formula; space group; system; functional; remark; result; measured
SmSbTe; P4/nmm, tetragonal; -; HSE06; doubtful: the run may have ended in a false, metastable or unconverged electronic or spin state; maximum site-projected spin moment 5.035 μB; -
LiMn2S4; Fd-3m, cubic; -2.25% axial strain along [110] at fixed cross-section; PBE; -; "maximum site-projected spin moment 2.436 μB; strain energy Es 2.684 meV/atom; uniaxial stress (+ tensile, − compressive) -2.436 GPa"; -
Ca4ScV2O9; Fmm2, orthorhombic; -; PBE+U; -; maximum site-projected spin moment 1.450 μB; -
FeNiF4; Cmmm; -; HSEsol; -; maximum site-projected spin moment 3.446 μB; -
LiMnRhO4; Imma, orthorhombic; +2% [100] uniaxial strain; r2SCAN; -; maximum site-projected spin moment 2.922 μB; -
K8VO6; Cmc21, orthorhombic; -; r2SCAN; -; maximum site-projected spin moment 0.930 μB; -
ZnNi3O4; R-3m; -1% biaxial strain in the (0001) plane; vdW-DF; -; maximum site-projected spin moment 1.327 μB; -
Ca2FeSbO6; P21/m, monoclinic; pressure: 4.5 GPa; r²SCAN+rVV10; not the ground state; maximum site-projected spin moment 4.129 μB; -
Mg2FeO6; -; sheet; HSE06; -; maximum site-projected spin moment 3.143 μB; -
EuAgBi; P63/mmc, hexagonal; ε_biax = +3% in the (0001) plane; PBE; -; maximum site-projected spin moment 7.057 μB; -
Pb2FeMoO6; C2/m, monoclinic; -; r2SCAN; -; maximum site-projected spin moment 3.990 μB; -
ordered VNiSn0.25Si0.75; P-43m, cubic; -0.8% [111] uniaxial strain; PBE; -; "maximum site-projected spin moment 1.200 μB; strain energy Es 0.583 meV/atom; uniaxial stress (+ tensile, − compressive) -1.569 GPa"; -
Bi3VTaO9; P21; -; PBE+U; -; maximum site-projected spin moment 1.020 μB; -
La2MnAlO6; P4/mmm, tetragonal; -; r2SCAN; -; maximum site-projected spin moment 3.295 μB; -
Ge3CoAs3; P21, monoclinic; -; PBE; -; maximum site-projected spin moment 0.000 μB; -
ilmenite-type MnNiO3; R-3, rhombohedral; ε_biax = -0.8% in the (0001) plane; PBEsol; -; maximum site-projected spin moment 2.421 μB; unstrained MnNiO3 (R-3): ordered moment 2.2 μB (for Mn, neutron diffraction)
CuCrF5; Pnma, orthorhombic; -; PBE+U; -; maximum site-projected spin moment 2.960 μB; -
CuNi2O3; C2/m, monoclinic; -; PBE+U; doubtful; maximum site-projected spin moment 1.749 μB; -
PdNi; Pmmn, orthorhombic; AFM stacking of FM (010) layers; revPBE; -; maximum site-projected spin moment 0.484 μB; -
KNb2VO7; Pmc21; -; PBE+U; -; maximum site-projected spin moment 1.940 μB; -
Sr2Mn3In4Pb; P-4m2, tetragonal; -; PBE; -; maximum site-projected spin moment 3.950 μB; -
MnS; P63/mmc, hexagonal; pressure: 5 GPa; HSE06; -; maximum site-projected spin moment 4.134 μB; MnS (α, Fm-3m) at ambient pressure: ordered moment 5 μB (for Mn, 4.2 K)
InVP2Cl2; Pm, monoclinic; +1% (100) biaxial strain, out-of-plane dimension fixed; rev-vdW-DF2; -; "maximum site-projected spin moment 1.765 μB; strain energy Es 0.828 meV/atom; mean in-plane stress σ∥ (positive = tensile) 0.817 GPa"; -
Gd2NCl2I; Pbcn; -; PBE+U; -; maximum site-projected spin moment 6.860 μB; -
AuCrSiO4; Pnma, orthorhombic; -; r2SCAN; -; maximum site-projected spin moment 2.890 μB; -
ScBi2FeO6; R3; +4.5% shear strain between [11-20] and [0001]; PBEsol; not the ground state; "maximum site-projected spin moment 3.673 μB; strain energy Es 3.240 meV/atom; shear stress 1.776 GPa"; -
MnCdB4H16; Cmm2, orthorhombic; -; WC; -; maximum site-projected spin moment 4.332 μB; -
Ca2CdNiO6; P4/mmm, tetragonal; -; BLYP; doubtful; maximum site-projected spin moment 0.507 μB; -
GdMnGe2; Immm, orthorhombic; -; PBE+U; -; maximum site-projected spin moment 6.960 μB; -
cubic perovskite BaVO3; -; -; PBE; doubtful; maximum site-projected spin moment 0.229 μB; -
Cs2Fe3TiF12; C2/m, monoclinic; -; r2SCAN; -; maximum site-projected spin moment 3.770 μB; -
Fe2Se3O9; P63/m, hexagonal; -; PBE+U; -; maximum site-projected spin moment 4.300 μB; -